Simulation summary

formula	system	method	remark	result
reaction Ir(cod)(Cp)* → Ir(cyclo[CCH2CH2CHCHCH2CH2CH])(Cp)* + H* on Ir(211) precovered with 7.7 NH per nm²	1.82 nm² cell, cod: 1,5-cyclooctadiene	RPBE//rev-vdW-DF2	an adsorbate's ring lies on the surface, and has nearly left its metal; the reactant is unbound in this method, so this means little; the top lies below the separated reactants or products	ETS − EIS, with the adsorbed reactant as initial state -0.40 eV
the reaction N2H4* → NH2NH* + H* on Ru(0001) precovered with 9.8 CO per nm²	1.02 nm² cell	rev-vdW-DF2	this method missed its lab check on clean surfaces' barriers	ETS − EIS, with the adsorbed reactant as initial state 1.15 eV; ETS − E(separately adsorbed products) 1.63 eV; ΔΔE_TS (covered − clean, each vs. gas phase) -0.24 eV
the reaction Rh(acac)(cod)* → Rh(acac)* + cod* on Rh(211) precovered with 7.9 O per nm²	1.78 nm² cell, acac: acetylacetonate, cod: 1,5-cyclooctadiene	optB88-vdW//rev-vdW-DF2	the same calculation in rev-vdW-DF2 missed its lab check on clean surfaces' barriers; the surface itself rearranges; DFT didn't follow the whole path	ETS − EIS, with the adsorbed reactant as initial state 1.29 eV
reaction AlH3(N(CH3)3)* → AlH2(N(CH3)3)* + H* on Al/Cu-terminated η2-CuAl(001) (axes b < c < a)	-	optB88-vdW//rev-vdW-DF2	the same calculation in rev-vdW-DF2 missed its lab check	ETS − EIS, with the adsorbed reactant as initial state 0.67 eV; ETS relative to the gas-phase reactant -1.50 eV